Computed values

bare monoclinic HfO2(001), surface O atom (bonded to 2 Hf; level with the adsorbate-free surface's top heavy atom) beside intact adsorbed iPrOH, coverage 0.95 per nm²
functional: HSE06 ΔSCF on r²SCAN+rVV10 geometries
remark: its lab check passed, but had no case like this; the surface is metastable, as it has a lower form; at best metastable, as a reacted form is lower; a bond of the surface opens
O 1s core-level binding energy (CLBE, from the surface's pre-adsorption vacuum level, aligned to one measured peak): 534.93 eV
ΔEB(O 1s) relative to the substrate line: -1.12 eV

(010) β-Ga2O3 hydroxylated to 5.8 bridging and 5.8 terminal OH/nm², O atom (in CH3O3S; bonded to S, and to Ga of the surface) of the adsorbed product of the step OH* + MeSO3H → O3SMe* + H2O, coverage 0.73 × 10¹⁴ cm⁻²
functional: r²SCAN ΔSCF on r²SCAN+rVV10 geometries
remark: its lab check passed, but had no case like this; the product may have lower forms
O 1s core-level binding energy (CLBE, from the surface's pre-adsorption vacuum level, aligned to one measured peak): 537.33 eV
ΔEB(O 1s) relative to the substrate line: 1.59 eV
initial-state part of BE(O 1s) − BE(substrate O 1s): 0.73 eV
screening component of the substrate-referenced oxygen 1s binding-energy shift: 0.86 eV

α-cristobalite SiO2 (101) with a trimethylsiloxy grafting density of 2.4 nm⁻² and a surface OH density of 2.4 nm⁻², O atom (in a molecule with no bond to the surface; bonded to C; accepting an H bond from O) of intact adsorbed benzaldehyde, coverage 0.61 × 10¹⁴ cm⁻²
functional: HSE06 ΔSCF on r²SCAN+rVV10 geometries
remark: its lab check passed, but had no case like this; one of several forms of this termination; at best metastable, as a reacted form is lower
O 1s core-level binding energy (CLBE, from the surface's pre-adsorption vacuum level, aligned to one measured peak): 537.06 eV
ΔEB(O 1s) relative to the substrate line: -0.16 eV

uncovered (110) face of molybdenum, O atom (bonded to C and Si, and to Mo of the surface; one of 2 alike) of intact adsorbed SiPh(OMe)3, coverage 0.65 × 10¹⁴ cm⁻²
functional: PBEsol ΔSCF on r²SCAN+rVV10 geometries
remark: its lab check passed, but had no case like this
O 1s binding energy (referenced to the Fermi level, calibrated to one measured line): 533.34 eV